FeTi2Si2 (Immm) / r²SCAN / longest Si bond length in the first coordination shell: 2.664 Å